compound	symmetry	case	theory	computed smallest direct gap [eV]
CdCN2	R-3m	+3.6% shear strain between [11-20] and [1-100]	DSH	4.508